DFT results

indium gallium oxide (amorphous, 1 In per 1 Ga), O atom (bonded to 3 In and 1 Ga; 3.54 Å from the defect) at an O vacancy (charge +2; the missing O was bonded to 1 In and 2 Ga; nearest metals Ga at 1.8 Å, Ga at 2.3 Å, In at 2.5 Å, In at 3.1 Å and In at 3.4 Å) / HSE06 on r2SCAN geometries (remark: such values missed their lab check; a learned potential made the glass) / quadrupole coupling C_Q of ¹⁷O 2.94 MHz
amorphous In-Ga-Zn oxide (In:Ga:Zn = 2:3:1), O atom (bonded to 1 In and 2 Ga at 1.83 to 2.19 Å), defect-free, quenched sample 8 / LAK on r2SCAN geometries (remark: such values missed their lab check; a learned potential made the glass) / quadrupole coupling C_Q of ¹⁷O 4.83 MHz
non-crystalline In–Ga–Zn oxide with [In]:[Ga]:[Zn] = 5:1:3, O atom (bonded to 1 Ga and 3 Zn; 2.88 Å from the defect) at an O vacancy (charge +2; the missing O was bonded to 2 In and 2 Zn; nearest metals In at 2.1 Å, Zn at 2.4 Å, In at 2.6 Å, Zn at 2.8 Å and Zn at 2.8 Å) / LAK on r2SCAN geometries (remark: such values missed their lab check; a learned potential made the glass; includes a lasting rearrangement of the glass) / quadrupole coupling C_Q of ¹⁷O -1.29 MHz
amorphous Ga-Zn oxide (Ga:Zn = 5:1), O atom (bonded to 2 Ga and 2 Zn; to 2 Ga and 1 Zn without the defect; 2.74 Å from the defect) at interstitial H (charge -1; as a hydroxyl; nearest metals Ga at 2.3 Å, Zn at 2.4 Å, Ga at 2.6 Å, Ga at 3.1 Å and Zn at 3.2 Å) / DFT (r2SCAN) (remark: such values missed their lab check; a learned potential made the glass; metals trap two of the electrons) / quadrupole coupling C_Q of ¹⁷O 5.06 MHz / field-gradient asymmetry η 0.53
non-crystalline In–Ga–Zn oxide with [In]:[Ga]:[Zn] = 2:1:3, O atom (bonded to 1 In, 1 Ga and 1 Zn at 1.79 to 2.13 Å), melt-quench model no. 3, without defects / r2SCAN with semicore states (remark: such values missed their lab check; a learned potential made the glass) / quadrupole coupling C_Q of ¹⁷O 4.66 MHz
indium zinc oxide (amorphous, 5 In per 1 Zn), O atom (bonded to 4 In; 3.37 Å from the defect) at an O vacancy holding two H (charge 0; as two H on metals; the missing O was bonded to 2 In and 1 Zn; nearest metals Zn at 2.0 Å, In at 2.2 Å, In at 2.5 Å, Zn at 2.7 Å and In at 3.5 Å) / LAK on r2SCAN geometries (remark: such values missed their lab check; a learned potential made the glass; includes a lasting rearrangement of the glass) / quadrupole coupling C_Q of ¹⁷O -4.30 MHz
amorphous In-Ga oxide (In:Ga = 2:1), O atom (bonded to 2 In and 1 Ga; to 3 In and 1 Ga without the defect; 3.60 Å from the defect) at interstitial H (charge -1; as a hydroxyl; nearest metals In at 2.5 Å, Ga at 2.6 Å, In at 2.6 Å, In at 2.7 Å and In at 3.3 Å) / DFT (r2SCAN) (remark: such values missed their lab check; a learned potential made the glass; metals trap two of the electrons, and in HSE06 such forms are almost never as stable as charge +1) / quadrupole coupling C_Q of ¹⁷O 4.31 MHz / field-gradient asymmetry η 0.74
amorphous In-Ga-Zn oxide (In:Ga:Zn = 2:1:1), O atom (bonded to 3 In; 2.81 Å from the defect) at an O vacancy holding one H (charge +1; as H on metal; the missing O was bonded to 3 In and 1 Zn; nearest metals In at 2.0 Å, Zn at 2.0 Å, In at 2.3 Å, In at 2.4 Å and Ga at 3.2 Å) / DFT (r2SCAN) (remark: such values missed their lab check; a learned potential made the glass) / quadrupole coupling C_Q of ¹⁷O 5.13 MHz / field-gradient asymmetry η 0.66
amorphous In-Ga-Zn oxide (In:Ga:Zn = 1:4:1), O atom (bonded to 1 In and 2 Ga; 3.49 Å from the defect) at an O vacancy (charge 0; the missing O was bonded to 3 Ga; nearest metals Ga at 1.5 Å, Ga at 1.6 Å, Ga at 2.6 Å, Ga at 3.5 Å and Zn at 3.5 Å) / DFT (r2SCAN) (remark: such values missed their lab check; a learned potential made the glass) / quadrupole coupling C_Q of ¹⁷O 5.35 MHz / field-gradient asymmetry η 0.40
gallium zinc oxide (amorphous, 2 Ga per 1 Zn), O atom (of a hydroxyl; neighbours Ga at 1.88 Å (which has 4 O), Ga at 1.89 Å (4 O); H at 0.998 Å; 1.0 Å from the defect) at an O vacancy holding two H (charge +2; as one H on metal and a hydroxyl; the missing O was bonded to 2 Ga and 2 Zn; nearest metals Ga at 1.9 Å, Zn at 1.9 Å, Ga at 2.4 Å, Zn at 2.5 Å and Zn at 3.3 Å) / HSE06 on r2SCAN geometries (remark: such values missed their lab check; a learned potential made the glass) / quadrupole coupling C_Q of ¹⁷O 6.28 MHz / field-gradient asymmetry η 0.73
indium zinc oxide (amorphous, 2 In per 1 Zn), O atom (bonded to 2 In and 2 Zn; 4.00 Å from the defect) at an O vacancy (charge 0; the missing O was bonded to 1 In and 2 Zn; nearest metals Zn at 1.7 Å, In at 1.8 Å, Zn at 2.4 Å, In at 3.5 Å and In at 3.5 Å) / DFT (r2SCAN) (remark: such values missed their lab check; a learned potential made the glass; includes a lasting rearrangement of the glass) / quadrupole coupling C_Q of ¹⁷O -1.92 MHz / field-gradient asymmetry η 0.61
indium zinc oxide (amorphous, 1 In per 5 Zn), O atom (of a hydroxyl; neighbours Zn at 2.07 Å (which has 4 O), Zn at 2.10 Å (4 O), In at 2.20 Å (5 O); H at 0.982 Å; 0.98 Å from the defect) at interstitial H (charge -1; as a hydroxyl; nearest metals Zn at 2.3 Å, Zn at 2.3 Å, Zn at 2.6 Å, In at 2.6 Å and In at 2.6 Å) / HSE06 on r2SCAN geometries (remark: such values missed their lab check; a learned potential made the glass; metals trap two of the electrons, and in HSE06 such forms are almost never as stable as charge +1) / quadrupole coupling C_Q of ¹⁷O -5.33 MHz / field-gradient asymmetry η 0.29
non-crystalline In–Ga–Zn oxide with [In]:[Ga]:[Zn] = 2:1:2, O atom (bonded to 1 In and 2 Zn; 2.98 Å from the defect) at interstitial H (charge -1; as H on metal; nearest metals In at 1.8 Å, Zn at 1.9 Å, Ga at 2.7 Å, Zn at 2.8 Å and In at 3.6 Å) / LAK on r2SCAN geometries (remark: such values missed their lab check; a learned potential made the glass; usually not the lowest form at this charge; includes a lasting rearrangement of the glass) / quadrupole coupling C_Q of ¹⁷O 4.98 MHz
a-In₂O₃, O atom (bonded to 3 In; 2.69 Å from the defect) at interstitial H (charge -1; as H on metal; nearest metals In at 1.9 Å, In at 2.0 Å, In at 2.9 Å, In at 3.3 Å and In at 3.4 Å) / HSE06 on r2SCAN geometries (remark: such values missed their lab check; a learned potential made the glass; the structure isn't a minimum in HSE06; usually not the lowest form at this charge) / quadrupole coupling C_Q of ¹⁷O 5.73 MHz
amorphous In-Ga-Zn oxide (In:Ga:Zn = 10:1:1), O atom (bonded to 4 In; 2.97 Å from the defect) at an O vacancy holding one H (charge +1; as H on metal; the missing O was bonded to 4 In; nearest metals In at 2.1 Å, In at 2.1 Å, In at 2.5 Å, In at 2.9 Å and Zn at 3.7 Å) / LAK on r2SCAN geometries (remark: such values missed their lab check; a learned potential made the glass) / quadrupole coupling C_Q of ¹⁷O 2.52 MHz
non-crystalline In–Ga–Zn oxide with [In]:[Ga]:[Zn] = 1:3:2, O atom (bonded to 3 Ga at 1.83 to 1.92 Å), melt-quench model no. 8, without defects / r2SCAN with semicore states (remark: such values missed their lab check; a learned potential made the glass) / quadrupole coupling C_Q of ¹⁷O 6.57 MHz